crystal & symmetry & method & result \\
\hline
Y3Fe5O12 & Ia-3d & r2SCAN+U & CBM effective mass 1.20 m0 \\
Co3Ga2V2 & R-3m & r2SCAN & average atomic basin volume of vanadium from Bader analysis 9.9 Å^3; average atomic basin volume of cobalt from Bader analysis 13.2 Å^3; average atomic basin volume of gallium from Bader analysis 14.9 Å^3 \\